First-principles data

Ca4Cu2O7 (P21/c) was studied in perturbation theory (r2SCAN+U), where its clamped-ion permittivity ε∞ used for AMSET transport calculations equals 6.4.
ordered Cd0.25Zn0.75Te (P-43m) was studied in perturbation theory (r2SCAN), where its clamped-ion permittivity ε∞ used for AMSET transport calculations equals 7.8.
Within perturbation theory (r2SCAN), olivine-type Mg2GeS4 is found to have a clamped-ion permittivity ε∞ used for AMSET transport calculations of 4.9.
Hg2BeTe3 (Cmc21) was studied in perturbation theory (r2SCAN), where its clamped-ion permittivity ε∞ used for AMSET transport calculations equals 10.4.
Within perturbation theory (r2SCAN), PSe2 (P21) is found to have a clamped-ion permittivity ε∞ used for AMSET transport calculations of 8.3.
Cu2GaBS4 (I-4) (temperature: 600, bands: hse06, carriers: holes, doping: 19) was studied in perturbation theory (r2SCAN), where its clamped-ion permittivity ε∞ used for AMSET transport calculations equals 7.5.
Within perturbation theory (r2SCAN), Cd4BeTe5 (I-4) is found to have a clamped-ion permittivity ε∞ used for AMSET transport calculations of 7.5.
Within perturbation theory (r2SCAN), Tl2Cu2HfS4 (C2/m) is found to have a clamped-ion permittivity ε∞ used for AMSET transport calculations of 9.7.
Within perturbation theory (r2SCAN), AgInSnS4 (Imma) is found to have a clamped-ion permittivity ε∞ used for AMSET transport calculations of 7.5.
CaPdP2O7 (Imma) was studied in perturbation theory (r2SCAN), where its clamped-ion permittivity ε∞ used for AMSET transport calculations equals 3.3.
Sc2SeS2 (Fddd) (temperature: 600, bands: hse06, carriers: electrons, doping: 19) was studied in perturbation theory (r2SCAN), where its clamped-ion permittivity ε∞ used for AMSET transport calculations equals 7.6.
Within perturbation theory (r2SCAN), CaIn2P2 (P63/mmc) is found to have a clamped-ion permittivity ε∞ used for AMSET transport calculations of 10.1.